{"compound": "HgAcO6I", "space_group": "#149", "system": "neutral hydrogen in an interstitial position, 27-atom host supercell, chemical potentials taken from the elemental phases", "method": "r2SCAN", "formation energy E_f [eV]": 2.00}
{"compound": "Hf2Zr2Al3", "space_group": "Cmmm", "system": "neutral C interstitial, 28-atom cell, from the pure elements", "method": "LDA", "remark": "doubtful: it includes the strain energy of another functional's geometry", "formation energy E_f [eV]": 0.91}
{"compound": "ordered Ta0.75Nb0.25P", "space_group": "#44", "system": "neutral vacant niobium site, 32-atom host supercell, chemical potentials taken from the elemental phases", "method": "rMS-RPBEl", "remark": "doubtful: it includes the strain energy of another functional's geometry", "formation energy E_f [eV]": 4.80}
{"compound": "KCaAs", "space_group": "P4/nmm", "system": "neutral As vacancy, 24-atom cell, from the pure elements", "method": "HSE06", "remark": "doubtful: it includes the strain energy of another functional's geometry", "formation energy E_f [eV]": 4.02}
{"compound": "SnPt2S2Se4", "space_group": "C2/m", "system": "neutral Pt-on-Se antisite (next to 3 Pt), 27-atom cell, from the pure elements", "method": "HSE06", "remark": "doubtful: it includes the strain energy of another functional's geometry", "formation energy E_f [eV]": 1.43}
{"compound": "InZnSr4", "space_group": "#123", "system": "neutral boron in an interstitial position, 24-atom host supercell, chemical potentials taken from the elemental phases", "method": "HSE06", "remark": "doubtful: it includes the strain energy of another functional's geometry", "formation energy E_f [eV]": 1.63}
{"compound": "Al3In4PAs6", "space_group": "#160", "system": "neutral vacant arsenic site (site 4 of 6), 42-atom host supercell, chemical potentials taken from the elemental phases", "method": "r2SCAN", "formation energy E_f [eV]": 2.52}
{"compound": "Sn4Rh", "space_group": "#12", "system": "neutral antisite rhodium on the tin sublattice, in the rhodium-rich limit, using a cell of 30 atoms", "method": "PET-OMat-S (machine-learned potential)", "remark": "doubtful: the cell, or its vacuum, may be too small for this result", "formation energy E_f [eV]": 0.00}
{"compound": "AlAg5", "space_group": "#65", "system": "neutral vacant silver site (site 2 of 3), in the silver-rich limit, using a cell of 36 atoms", "method": "r2SCAN", "formation energy E_f [eV]": 0.78}
{"compound": "In3RhCa2", "space_group": "#194", "system": "neutral vacant calcium site, 36-atom host supercell, chemical potentials taken from the elemental phases", "method": "BEEF-vdW", "remark": "doubtful: it includes the strain energy of another functional's geometry", "formation energy E_f [eV]": 1.78}
{"compound": "SmBi2O4Br", "space_group": "P4/mmm", "system": "neutral Br vacancy, 32-atom cell, from the pure elements", "method": "MACE-MPA-0 (machine-learned potential)", "formation energy E_f [eV]": 2.03}
{"compound": "Al3AgNi2", "space_group": "#156", "system": "neutral antisite nickel on the silver sublattice, 24-atom host supercell, chemical potentials taken from the elemental phases", "method": "PBEsol", "formation energy E_f [eV]": -0.13}
{"compound": "Rh5Sc2P2", "space_group": "#123", "system": "neutral antisite scandium on the phosphorus sublattice, 36-atom host supercell, chemical potentials taken from the elemental phases", "method": "LDA", "remark": "doubtful: it includes the strain energy of another functional's geometry", "formation energy E_f [eV]": 2.35}
{"compound": "Co3RhN", "space_group": "#221", "system": "neutral vacant nitrogen site, 40-atom host supercell, chemical potentials taken from the elemental phases", "method": "PBEsol", "formation energy E_f [eV]": 0.38}
{"compound": "In2Ag3AuNi6", "space_group": "#156", "system": "neutral vacant indium site (13-fold site), 36-atom host supercell, chemical potentials taken from the elemental phases", "method": "PET-OMat-S (machine-learned potential)", "formation energy E_f [eV]": 2.17}
{"compound": "Zn2Pd5Mg", "space_group": "#139", "system": "neutral vacant palladium site (13-fold site), 32-atom host supercell, chemical potentials taken from the elemental phases", "method": "r2SCAN", "formation energy E_f [eV]": 1.53}
{"compound": "InHf3N", "space_group": "#63", "system": "neutral vacant hafnium site (14-fold site), 30-atom host supercell, chemical potentials taken from the elemental phases", "method": "HSE06", "remark": "doubtful: it includes the strain energy of another functional's geometry", "formation energy E_f [eV]": 2.63}
{"compound": "Ga3Zn3V", "space_group": "#166", "system": "neutral antisite vanadium on the zinc sublattice, 28-atom host supercell, chemical potentials taken from the elemental phases", "method": "r2SCAN", "remark": "doubtful", "formation energy E_f [eV]": 0.69}
{"compound": "Pd9TaY2", "space_group": "#123", "system": "neutral antisite tantalum on the palladium sublattice (site 4 of 4), 24-atom host supercell, chemical potentials taken from the elemental phases", "method": "HSE06", "remark": "doubtful: it includes the strain energy of another functional's geometry", "formation energy E_f [eV]": 2.70}
{"compound": "NiPd3Pt4", "space_group": "#12", "system": "neutral antisite nickel on the palladium sublattice (next to 2 Ni, 2 Pd and 8 Pt), 32-atom host supercell, chemical potentials taken from the elemental phases", "method": "PET-OMat-S (machine-learned potential)", "formation energy E_f [eV]": -0.04}
{"compound": "SnSi6", "space_group": "#12", "system": "neutral vacant silicon site (site 5 of 6), in the silicon-rich limit, using a cell of 42 atoms", "method": "HSE06", "remark": "doubtful: it includes the strain energy of another functional's geometry", "formation energy E_f [eV]": 4.10}
{"compound": "CaLa3Ti4O12", "space_group": "Pm", "system": "neutral O vacancy (site 6 of 8), 40-atom cell, from the pure elements", "method": "r2SCAN", "formation energy E_f [eV]": 6.50}
{"compound": "NiPt3Zr2Si4", "space_group": "#115", "system": "neutral vacant nickel site, 40-atom host supercell, chemical potentials taken from the elemental phases", "method": "MACE-MPA-0 (machine-learned potential)", "formation energy E_f [eV]": 1.65}
{"compound": "Pt3Mg", "space_group": "#65", "system": "neutral antisite magnesium on the platinum sublattice (next to 2 Mg and 10 Pt), in the platinum-rich limit, using a cell of 32 atoms", "method": "optB88-vdW", "remark": "doubtful: it includes the strain energy of another functional's geometry", "formation energy E_f [eV]": 0.92}
{"compound": "Rb2PdF3Br", "space_group": "Amm2", "system": "neutral Rb vacancy, 28-atom cell, from the pure elements", "method": "SevenNet-l3i5 (machine-learned potential)", "formation energy E_f [eV]": 3.46}
{"compound": "Co3Te4", "space_group": "#166", "system": "neutral cobalt self-interstitial, in the cobalt-rich limit, using a cell of 28 atoms", "method": "rVV10", "formation energy E_f [eV]": 0.55}
{"compound": "Ga7As4Sb3", "space_group": "#8", "system": "neutral vacant antimony site (site 3 of 3), 28-atom host supercell, chemical potentials taken from the elemental phases", "method": "r2SCAN-L", "remark": "doubtful: it includes the strain energy of another functional's geometry", "formation energy E_f [eV]": 2.77}
{"compound": "Be4RbAs3", "space_group": "#123", "system": "neutral vacant beryllium site, 32-atom host supercell, chemical potentials taken from the elemental phases", "method": "HSE06", "remark": "doubtful: it includes the strain energy of another functional's geometry", "formation energy E_f [eV]": 1.44}
{"compound": "Rh6B2Sn3Bi2", "space_group": "#189", "system": "neutral vacant boron site (site 2 of 2), 26-atom host supercell, chemical potentials taken from the elemental phases", "method": "r2SCAN", "formation energy E_f [eV]": 1.64}
{"compound": "CuPt2Y", "space_group": "#123", "system": "neutral antisite yttrium on the platinum sublattice, 32-atom host supercell, chemical potentials taken from the elemental phases", "method": "SG4", "remark": "doubtful: it includes the strain energy of another functional's geometry", "formation energy E_f [eV]": 2.09}
{"compound": "Zn2Cu2Ca", "space_group": "#139", "system": "neutral vacant zinc site, 25-atom host supercell, chemical potentials taken from the elemental phases", "method": "HSE06", "remark": "doubtful: it includes the strain energy of another functional's geometry", "formation energy E_f [eV]": 0.26}
{"compound": "Ga4InPt3Ca2", "space_group": "#115", "system": "neutral vacant platinum site (8-fold site), 30-atom host supercell, chemical potentials taken from the elemental phases", "method": "r2SCAN+SOC", "remark": "doubtful: it includes the strain energy of another functional's geometry", "formation energy E_f [eV]": 1.73}